Relaxed structures from a DFT study of these cases:
- tetrakis(dimethylamido)hafnium adsorbed on a full inhibitor layer of aniline (bound by aniline → C6H6N* + ½ H2; 3.9 per nm²) on bare cubic TaN(100), distorted
- the reaction Hf(NMe2)4 → C8H23HfN4* + H* (by C-H scission, on the surface's metal atoms; Hf(NMe2)4 = tetrakis(dimethylamido)hafnium) at a full inhibitor layer of aniline (bound by aniline → C6H6N* + ½ H2; 3.9 per nm²) on bare cubic TaN(100), distorted
- the reaction Hf(NMe2)4 → Hf(NMe2)3* + NMe2* (Hf(NMe2)4 = tetrakis(dimethylamido)hafnium) at a full inhibitor layer of aniline (bound by aniline → C6H6N* + ½ H2; 3.9 per nm²) on bare cubic TaN(100), distorted
- the reaction [C6H5N]H* + Hf(NMe2)4 → [C6H5N]Hf(NMe2)3* + HNMe2 (Hf(NMe2)4 = tetrakis(dimethylamido)hafnium) at a full inhibitor layer of aniline (bound by aniline → C6H6N* + ½ H2; 3.9 per nm²) on bare cubic TaN(100), distorted
- tetrakis(dimethylamido)hafnium adsorbed on a full inhibitor layer of aniline (bound by aniline → C6H6N* + ½ H2; 3.9 per nm²), less one molecule per cell, on bare cubic TaN(100), distorted
- the reaction Hf(NMe2)4 → C8H23HfN4* + H* (by C-H scission, on the surface's metal atoms; Hf(NMe2)4 = tetrakis(dimethylamido)hafnium) at a full inhibitor layer of aniline (bound by aniline → C6H6N* + ½ H2; 3.9 per nm²), less one molecule per cell, on bare cubic TaN(100), distorted
- the reaction [C6H6N]* + Hf(NMe2)4 → NMe2* + [C6H6N]Hf(NMe2)3* (Hf(NMe2)4 = tetrakis(dimethylamido)hafnium) at a full inhibitor layer of aniline (bound by aniline → C6H6N* + ½ H2; 3.9 per nm²), less one molecule per cell, on bare cubic TaN(100), distorted
- the reaction Hf(NMe2)4 → Hf(NMe2)3* + NMe2* (Hf(NMe2)4 = tetrakis(dimethylamido)hafnium) at a full inhibitor layer of aniline (bound by aniline → C6H6N* + ½ H2; 3.9 per nm²), less one molecule per cell, on bare cubic TaN(100), distorted

They can include metastable forms and reference structures, such as a clean host or a free molecule. Learned potentials proposed many of the starting structures, and made any amorphous part.

A slab (C30H30N53Ta48), relaxed in r2SCAN+rVV10 with the first 32 atoms held:
161
Lattice="12.4087 0 0 0 12.4087 0 0 0 25" pbc="T T F"
N 0 0 6
N 3.102 0 6
N 6.204 0 6
N 9.306 0 6
Ta 1.551 1.551 6
Ta 4.653 1.551 6
Ta 7.755 1.551 6
Ta 10.858 1.551 6
N 0 3.102 6
N 3.102 3.102 6
N 6.204 3.102 6
N 9.306 3.102 6
Ta 1.551 4.653 6
Ta 4.653 4.653 6
Ta 7.755 4.653 6
Ta 10.858 4.653 6
N 0 6.204 6
N 3.102 6.204 6
N 6.204 6.204 6
N 9.306 6.204 6
Ta 1.551 7.755 6
Ta 4.653 7.755 6
Ta 7.755 7.755 6
Ta 10.858 7.755 6
N 0 9.306 6
N 3.102 9.306 6
N 6.204 9.306 6
N 9.306 9.306 6
Ta 1.551 10.858 6
Ta 4.653 10.858 6
Ta 7.755 10.858 6
Ta 10.858 10.858 6
Ta 0.169 0.039 8.119
N 4.713 1.394 8.112
N 10.85 1.37 8.062
N 7.76 1.724 8.072
N 1.564 1.757 8.108
Ta 12.229 3.101 8.135
N 7.807 4.448 8.058
N 1.541 4.51 8.106
N 10.856 4.827 8.07
N 4.623 4.851 8.053
N 4.676 7.585 8.074
N 10.807 7.567 8.069
N 1.614 7.94 8.061
N 7.737 7.923 8.109
Ta 12.27 9.234 8.146
N 1.542 10.695 8.129
N 7.776 10.662 8.061
N 10.912 11.008 8.125
N 4.668 11.052 8.059
Ta 6.421 12.387 8.141
Ta 3.01 0.005 8.232
Ta 3.266 3.126 8.237
Ta 6.046 3.154 8.159
Ta 6.359 6.162 8.177
Ta 0.146 6.256 8.164
Ta 6.023 9.321 8.155
Ta 9.464 3.083 8.319
Ta 2.997 6.232 8.3
Ta 9.161 6.19 8.277
Ta 3.278 9.3 8.273
Ta 9.444 9.304 8.272
Ta 9.172 12.403 8.269
Ta 1.647 1.513 10.198
Ta 4.559 1.558 10.208
Ta 1.678 4.722 10.2
Ta 7.85 7.705 10.2
Ta 10.797 10.749 10.212
Ta 1.658 10.983 10.222
N 6.187 0 10.345
Ta 7.851 1.442 10.29
N 6.247 3 10.322
N 0.084 3.113 10.329
Ta 10.8 4.548 10.281
Ta 7.748 4.658 10.258
Ta 1.536 7.714 10.269
N 6.238 9.322 10.349
Ta 4.595 10.854 10.27
N 0.041 0.004 10.377
Ta 10.871 1.606 10.363
Ta 4.683 4.595 10.376
N 0.004 6.124 10.377
N 6.201 6.268 10.4
Ta 10.873 7.776 10.363
Ta 4.584 7.868 10.416
N 0.04 9.366 10.36
Ta 7.84 10.885 10.355
N 2.988 9.355 10.515
N 9.458 12.382 10.522
N 3.065 3.11 10.554
N 9.222 3.076 10.555
N 3.17 6.219 10.595
N 9.345 6.175 10.55
N 9.275 9.263 10.592
N 3.123 0.049 10.739
N 7.814 1.232 12.535
N 11.095 4.345 12.517
N 7.411 4.868 12.515
H 7.231 5.876 12.548
N 1.255 7.881 12.511
N 4.659 10.707 12.507
C 10.963 1.853 12.577
C 5.044 4.101 12.563
H 12.09 4.587 12.555
C 11.177 7.641 12.58
C 4.477 8.223 12.622
H 1.401 8.89 12.606
C 7.751 11.136 12.567
H 5.627 10.975 12.728
H 8.735 1.607 12.794
H 7.137 1.894 12.918
H 7.674 9.019 12.923
H 4.072 11.461 12.865
H 3.057 3.371 12.95
H 8.266 4.714 13.046
H 10.652 5.116 13.023
H 2.054 7.465 12.994
H 9.078 7.462 13
H 10.974 12.142 12.963
H 4.35 6.131 13.082
C 6.298 4.207 13.197
C 0.018 7.542 13.219
C 4.377 9.477 13.247
C 7.666 12.361 13.247
C 10.924 3.086 13.254
C 10.931 0.722 13.415
C 4.055 3.49 13.361
C 10.078 7.386 13.422
C 7.652 9.999 13.393
C 4.299 7.13 13.492
C 6.55 3.747 14.487
C 7.475 0.037 14.624
C 10.781 3.187 14.636
C 0.16 7.162 14.553
C 4.059 9.631 14.594
C 4.281 3.019 14.653
C 10.804 0.796 14.799
C 10.188 7.026 14.762
C 7.477 10.056 14.769
H 7.542 3.866 14.918
C 4.016 7.256 14.851
H 1.154 7.097 14.986
H 3.99 10.63 15.015
H 7.421 1.013 15.095
H 10.757 4.168 15.102
H 3.47 2.557 15.206
C 5.539 3.141 15.225
C 11.45 6.894 15.331
H 7.389 9.142 15.345
C 10.703 2.036 15.414
H 9.296 6.851 15.356
C 3.87 8.52 15.407
C 7.377 11.294 15.393
H 10.757 12.294 15.386
H 3.894 6.364 15.457
H 5.736 2.779 16.227
H 11.566 6.603 16.369
H 10.586 2.115 16.489
H 3.626 8.648 16.456
H 7.227 11.366 16.463

A slab (C38H54HfN57Ta48, net moment 0.6 μB), relaxed in r2SCAN+rVV10 with the first 32 atoms held:
198
Lattice="12.4087 0 0 0 12.4087 0 0 0 27.5" pbc="T T F"
N 0 0 6
N 3.102 0 6
N 6.204 0 6
N 9.306 0 6
Ta 1.551 1.551 6
Ta 4.653 1.551 6
Ta 7.755 1.551 6
Ta 10.858 1.551 6
N 0 3.102 6
N 3.102 3.102 6
N 6.204 3.102 6
N 9.306 3.102 6
Ta 1.551 4.653 6
Ta 4.653 4.653 6
Ta 7.755 4.653 6
Ta 10.858 4.653 6
N 0 6.204 6
N 3.102 6.204 6
N 6.204 6.204 6
N 9.306 6.204 6
Ta 1.551 7.755 6
Ta 4.653 7.755 6
Ta 7.755 7.755 6
Ta 10.858 7.755 6
N 0 9.306 6
N 3.102 9.306 6
N 6.204 9.306 6
N 9.306 9.306 6
Ta 1.551 10.858 6
Ta 4.653 10.858 6
Ta 7.755 10.858 6
Ta 10.858 10.858 6
N 7.8 4.459 8.044
N 1.609 7.946 8.045
Ta 0.164 0.023 8.127
N 4.687 1.406 8.15
N 10.857 1.368 8.061
N 7.758 1.725 8.07
N 1.536 1.764 8.093
Ta 12.21 3.115 8.142
N 1.523 4.514 8.144
N 4.614 4.848 8.06
N 10.846 4.844 8.061
N 4.661 7.586 8.07
N 10.797 7.569 8.056
N 7.731 7.921 8.147
N 1.537 10.68 8.127
N 7.761 10.674 8.065
N 4.656 11.056 8.056
Ta 6.4 12.398 8.141
Ta 2.975 0.011 8.231
Ta 6.047 3.159 8.15
Ta 6.352 6.173 8.181
Ta 0.151 6.255 8.17
Ta 12.254 9.235 8.162
Ta 6.025 9.319 8.156
N 10.904 11.005 8.154
Ta 3.237 3.141 8.27
Ta 9.464 3.087 8.297
Ta 2.979 6.229 8.292
Ta 9.153 6.196 8.28
Ta 3.276 9.3 8.276
Ta 9.432 9.303 8.276
Ta 9.17 12.407 8.271
Ta 1.627 1.524 10.176
Ta 4.565 1.614 10.217
Ta 1.652 4.67 10.234
Ta 7.723 4.674 10.248
Ta 7.813 7.748 10.22
Ta 10.78 10.782 10.225
Ta 1.631 10.932 10.189
N 6.167 -0.001 10.333
Ta 7.831 1.442 10.28
N 6.243 3.011 10.332
Ta 10.773 4.592 10.265
Ta 1.505 7.732 10.262
Ta 4.601 10.794 10.26
N 0.029 0.009 10.38
Ta 10.849 1.633 10.373
N 0.054 3.116 10.354
Ta 4.663 4.572 10.39
N 12.398 6.127 10.375
N 6.173 6.264 10.397
Ta 4.567 7.845 10.419
Ta 10.867 7.78 10.355
N 6.237 9.314 10.373
N 0.019 9.386 10.398
Ta 7.835 10.91 10.359
N 9.203 3.098 10.523
N 9.313 6.204 10.549
N 2.972 9.332 10.52
N 9.442 12.405 10.541
N 3.154 0.024 10.583
N 3.04 3.096 10.619
N 3.136 6.205 10.577
N 9.272 9.281 10.603
N 7.675 1.265 12.521
N 11.044 4.401 12.501
H 12.065 4.511 12.522
N 7.44 4.891 12.499
H 7.308 5.906 12.543
N 1.27 7.775 12.506
N 4.644 10.666 12.501
C 10.818 1.928 12.594
C 5.068 4.131 12.589
C 11.172 7.666 12.577
C 4.45 8.188 12.628
C 7.704 11.171 12.573
H 1.606 8.713 12.733
H 5.627 10.887 12.706
H 1.016 1.22 12.762
H 8.554 1.682 12.849
H 6.943 1.905 12.836
H 1.991 7.17 12.906
H 1.898 10.867 12.881
H 4.111 11.445 12.887
H 2.755 0.858 13.002
H 3.088 3.432 13.02
H 8.304 4.695 13.002
H 10.693 5.227 12.991
H 9.07 7.548 12.992
H 7.722 9.058 12.952
H 0.183 11.319 12.968
H 10.687 12.235 13.035
H 4.329 6.104 13.111
C 10.714 3.183 13.232
C 6.325 4.269 13.211
C 0.007 7.552 13.223
C 4.323 9.447 13.239
C 7.529 12.396 13.235
C 4.087 3.558 13.426
C 10.065 7.474 13.427
C 7.636 10.039 13.41
C 10.637 0.83 13.452
C 1.799 1.016 13.525
C 4.252 7.106 13.507
C 1.079 11.151 13.584
H 1.902 1.933 14.108
H 0.897 10.275 14.213
N 1.431 12.306 14.366
C 6.582 3.885 14.526
C 7.261 0.076 14.599
C 10.331 3.328 14.561
C 0.133 7.235 14.578
C 3.927 9.615 14.562
C 4.32 3.155 14.739
C 10.305 0.947 14.801
C 10.159 7.177 14.783
C 7.414 10.102 14.78
H 7.576 4.027 14.941
C 3.914 7.244 14.851
H 10.258 4.325 14.991
H 1.125 7.153 15.014
H 3.786 10.617 14.953
H 7.125 1.053 15.052
H 3.522 2.711 15.327
H 0.317 2.902 15.307
C 5.58 3.315 15.299
H 10.148 0.054 15.392
C 10.106 2.204 15.353
H 9.259 7.049 15.377
C 11.415 7.041 15.366
C 3.711 8.513 15.38
H 7.365 9.19 15.366
C 7.213 11.338 15.381
H 3.778 6.357 15.462
H 1.64 3.989 15.77
H 4.209 0.273 16.189
C 0.89 3.278 16.157
H 5.78 3.01 16.32
H 0.186 10.023 16.265
H 10.852 10.325 16.254
Hf 1.265 0.23 16.4
H 9.81 2.316 16.39
H 11.52 6.798 16.417
H 3.4 8.656 16.409
H 7.024 11.415 16.445
H 0.19 3.852 16.784
N 1.509 2.195 16.894
C 11.767 10.434 16.858
H 4.75 11.158 16.902
C 4.15 12.06 17.091
N 12.028 11.81 17.236
N 2.778 11.733 17.419
H 3.091 3.385 17.643
H 10.011 12.31 17.639
H 11.661 9.785 17.741
H 4.642 0.208 17.905
C 2.302 2.701 17.997
C 11.008 12.341 18.108
H 11.229 0.971 18.363
H 3.263 9.941 18.435
H 2.777 1.881 18.537
C 2.703 10.877 18.582
H 1.684 3.267 18.709
H 1.666 10.624 18.805
H 10.939 11.767 19.043
H 3.132 11.365 19.472

A slab (C38H54HfN57Ta48), relaxed in r2SCAN+rVV10 with the first 32 atoms held:
198
Lattice="12.4087 0 0 0 12.4087 0 0 0 27.5" pbc="T T F"
N 0 0 6
N 3.102 0 6
N 6.204 0 6
N 9.306 0 6
Ta 1.551 1.551 6
Ta 4.653 1.551 6
Ta 7.755 1.551 6
Ta 10.858 1.551 6
N 0 3.102 6
N 3.102 3.102 6
N 6.204 3.102 6
N 9.306 3.102 6
Ta 1.551 4.653 6
Ta 4.653 4.653 6
Ta 7.755 4.653 6
Ta 10.858 4.653 6
N 0 6.204 6
N 3.102 6.204 6
N 6.204 6.204 6
N 9.306 6.204 6
Ta 1.551 7.755 6
Ta 4.653 7.755 6
Ta 7.755 7.755 6
Ta 10.858 7.755 6
N 0 9.306 6
N 3.102 9.306 6
N 6.204 9.306 6
N 9.306 9.306 6
Ta 1.551 10.858 6
Ta 4.653 10.858 6
Ta 7.755 10.858 6
Ta 10.858 10.858 6
N 1.538 4.481 8.041
Ta 2.912 0.001 8.137
N 4.637 1.37 8.093
N 10.858 1.39 8.077
N 1.556 1.743 8.093
N 7.765 1.717 8.06
N 7.748 4.465 8.055
N 4.633 4.838 8.081
N 10.877 4.835 8.05
N 4.668 7.567 8.068
N 10.84 7.584 8.079
N 1.573 7.948 8.058
N 7.755 7.917 8.112
Ta 3.304 9.292 8.148
N 1.543 10.672 8.06
N 7.733 10.68 8.068
N 4.668 11.043 8.063
N 10.89 11.029 8.081
Ta 9.154 12.403 8.142
Ta 3.249 3.126 8.163
Ta 6.041 3.126 8.238
Ta 9.476 3.118 8.158
Ta 0.165 6.222 8.236
Ta 2.935 6.202 8.193
Ta 9.153 6.189 8.158
Ta 9.463 9.315 8.15
Ta 0.168 0.044 8.269
Ta 12.267 3.101 8.299
Ta 6.317 6.171 8.277
Ta 6.041 9.31 8.275
Ta 12.274 9.266 8.275
Ta 6.372 12.39 8.283
Ta 4.704 1.632 10.167
Ta 7.711 4.698 10.25
Ta 7.7 7.714 10.188
Ta 10.844 10.797 10.172
Ta 1.466 10.902 10.187
Ta 7.712 1.424 10.273
Ta 10.916 4.562 10.256
Ta 1.564 4.682 10.325
Ta 1.448 7.766 10.279
N 3.039 9.332 10.329
Ta 4.675 10.831 10.271
Ta 1.511 1.462 10.419
Ta 10.946 1.644 10.385
N 6.324 3.032 10.449
N 3.138 3.102 10.401
N 9.27 3.085 10.353
Ta 4.825 4.61 10.422
N 3.13 6.23 10.397
N 9.318 6.223 10.39
N 12.37 6.162 10.441
Ta 10.949 7.791 10.374
Ta 4.676 7.862 10.403
N 9.292 9.289 10.411
Ta 7.683 10.903 10.37
N 3.118 12.405 10.352
N 9.354 12.404 10.369
N 6.083 0.016 10.534
N 0.127 3.107 10.517
N 6.277 9.315 10.542
N 12.312 12.388 10.52
N 6.171 6.273 10.567
N 0.015 9.378 10.555
H 1.507 4.797 12.146
H 1.867 10.757 12.232
N 7.737 1.251 12.525
N 11.059 4.433 12.497
N 7.664 4.768 12.495
N 1.294 7.603 12.517
N 4.499 10.738 12.511
C 10.831 1.957 12.592
C 5.223 4.214 12.613
H 12.081 4.579 12.557
C 11.189 7.682 12.586
C 4.454 8.243 12.598
C 7.667 11.155 12.577
H 0.177 11.308 12.618
C 1.67 1.281 12.696
H 7.819 5.752 12.721
H 1.75 6.695 12.671
H 8.647 1.651 12.783
H 5.428 11.057 12.813
H 3.842 11.455 12.843
H 2.582 1.86 12.894
H 7.042 1.9 12.9
H 8.482 4.279 12.864
H 7.552 9.042 12.945
H 0.81 1.912 12.989
H 10.661 5.252 12.962
H 4.452 6.153 13.04
H 9.078 7.662 12.97
H 1.919 8.279 12.96
C 1.194 11.242 13.015
H 10.735 12.261 13.037
H 3.186 3.737 13.082
C 10.741 3.212 13.229
C 6.482 4.304 13.235
C 0.015 7.571 13.25
C 4.233 9.482 13.22
C 7.63 12.384 13.254
C 10.063 7.57 13.422
C 7.6 10.023 13.41
N 1.739 0.045 13.514
C 10.695 0.856 13.456
C 4.196 3.776 13.474
C 4.306 7.138 13.452
H 1.195 10.46 13.781
H 0.965 3.769 14.211
C 3.79 9.599 14.537
C 7.553 0.069 14.639
C 10.416 3.354 14.575
C 6.704 4.008 14.578
C 0.114 7.368 14.625
H 4.5 0.637 14.768
C 10.443 0.974 14.819
C 4.397 3.455 14.813
C 3.94 7.227 14.792
C 10.134 7.36 14.797
C 7.547 10.089 14.797
H 3.56 10.578 14.947
H 7.703 4.121 14.992
H 10.337 4.351 15.003
H 7.524 1.048 15.106
H 1.096 7.282 15.079
C 1.107 3.943 15.278
C 3.644 8.47 15.334
H 10.333 0.082 15.419
C 10.261 2.231 15.379
H 3.563 3.105 15.412
C 5.659 3.573 15.378
H 1.953 4.642 15.385
H 3.859 6.322 15.386
H 9.226 7.285 15.386
C 11.379 7.259 15.406
H 7.49 9.18 15.384
C 7.53 11.33 15.419
Hf 1.564 0.733 15.455
H 0.217 4.463 15.662
C 4.569 0.256 15.793
H 1.049 10.29 15.847
H 5.107 11.71 15.756
N 1.343 2.706 15.979
H 11.716 10.263 16.168
N 3.266 0.104 16.394
H 5.207 0.959 16.351
H 10.019 2.342 16.43
H 5.828 3.34 16.423
H 3.31 8.573 16.361
H 11.464 7.097 16.475
C 0.273 10.648 16.532
H 7.476 11.409 16.499
N 0.289 12.093 16.634
C 1.609 2.967 17.382
H 2.484 3.625 17.517
H 0.47 10.174 17.507
H 10.79 12.223 17.543
C 11.83 0.15 17.688
H 11.826 1.24 17.731
H 3.924 11.031 17.747
C 3.388 11.995 17.738
H 1.808 2.041 17.931
H 0.753 3.463 17.869
H 2.405 11.842 18.184
H 3.957 0.269 18.391
H 12.15 12.176 18.67
